{"compound": "K2ZnSe2 (potassium zinc selenide)", "space_group": "Ibam, #72", "method": "r²SCAN+rVV10", "E_f [eV atom⁻¹]": -1.23}
{"compound": "ZnGa6Al intermetallic", "space_group": "C2/m, #12", "method": "r2SCAN meta-GGA", "450 nm reflectance [%]": 87, "550 nm reflectance [%]": 86, "633 nm reflectance [%]": 87, "650 nm reflectance [%]": 87}
{"compound": "LiFeGe2O6", "space_group": "C2/c, #15", "method": "r²SCAN+U", "electron density-of-states effective mass [m_e]": 16, "conduction band effective density of states N_c at 300 K [cm^-3]": 1.6e+21, "energy of the next same-spin conduction band above the lowest conduction band [eV]": 0.00, "hole effective mass m_h* [m_e]": 3.2, "m_h* (DOS) [m_e]": 4.0, "valence band effective density of states N_v at 300 K [cm^-3]": 2e+20}
{"compound": "Sr3Th2ZrP6", "space_group": "C2/m", "method": "r²SCAN+rVV10", "a-axis hole mass m_h,a [m_e]": 0.39, "hole effective mass along [010] [m_e]": 0.39, "effective mass of holes along c* [m_e]": 0.75}
{"compound": "C10H8AgN3O2", "space_group": "P2/c", "method": "r²SCAN+rVV10", "N 2p orbital occupancy per atom": 3.0, "N 2p-band center vs. VBM (occupied states) [eV]": -6.00, "H 1s orbital occupancy per atom": 0.6, "H 1s-band center vs. VBM (occupied states) [eV]": -7.30}
{"compound": "KBa2WO6 (potassium barium tungsten oxide)", "space_group": "P21/c, #14", "method": "r2SCAN meta-GGA", "saturation magnetic polarisation J_s [T]": 0.069, "Fermi-level spin polarization [%]": -100}
{"compound": "TaNiAl intermetallic", "space_group": "Amm2, #38", "method": "r2SCAN meta-GGA", "log-log slope of magnetic moment versus volume": 4.63, "bulk modulus −V(∂P/∂V) [GPa]": 193}
{"compound": "Fr2RhO3", "space_group": "Cmcm", "method": "r²SCAN+rVV10", "E_f [eV atom⁻¹]": -1.13}
{"compound": "K4Fe2O5 (potassium iron oxide)", "space_group": "P21/c, #14", "method": "HSE06 hybrid DFT", "calculated band-gap energy [eV]": 4.27}
{"compound": "YScSn intermetallic", "space_group": "P4/nmm, #129", "method": "r2SCAN meta-GGA", "minimum scandium–tin bond distance d_min [Å]": 3.07, "minimum yttrium–tin bond distance d_min [Å]": 3.20}
{"compound": "Rb2CuCoCl6 (rubidium copper cobalt chloride)", "space_group": "C2/m, #12", "method": "r²SCAN+U", "minimum copper–chlorine bond distance d_min [Å]": 2.31, "minimum cobalt–chlorine bond distance d_min [Å]": 2.32, "minimum rubidium–chlorine bond distance d_min [Å]": 3.43}
{"compound": "Sr2CaAg6 intermetallic", "space_group": "P6/mmm, #191", "method": "r2SCAN meta-GGA", "E_f [eV atom⁻¹]": -0.25}